orthorhombic Mg5MnRh6 (Cmmm), V_Mg^0 defect, 2a site (0, 0, 0), Mg-rich conditions by r2SCAN (remark: ends as Rh on Mg's site beside a vacancy of Rh) → defect formation energy 2.6 eV
tetragonal ScZr2Ru3(103) (P4/mmm), terminated by ScZr2Ru3 over ScZr2Ru3 by r2SCAN → out-of-plane displacement of outer zirconium atoms (positive away from the slab centre) 0.00 Å, out-of-plane displacement of outer ruthenium atoms (positive away from the slab centre) -0.16 Å, out-of-plane displacement of outer scandium atoms (positive away from the slab centre) -0.06 Å